{"formula": "Al2Ru4TaTi", "sg": "P4/mmm", "xc": "r2SCAN meta-GGA", "volume [Å³ per atom]": 14.2}
{"formula": "LaPbO2F", "sg": "P21/m", "xc": "r2SCANh", "volume [Å³ per atom]": 19.8}
{"formula": "Ga2Mn2YC", "sg": "P4/mmm", "case": "uniaxial [100] strain of -2%", "xc": "r2SCAN meta-GGA", "volume [Å³ per atom]": 14.8}
{"formula": "Be3Cd3S5Se", "sg": "P3m1", "xc": "PET-OMAD-S (machine-learned potential)", "volume [Å³ per atom]": 19.7}